Calculated properties

When LiScS₂O₈ (P4₂/m) is calculated with r²SCAN, the volume is 14.1 Å³ per atom.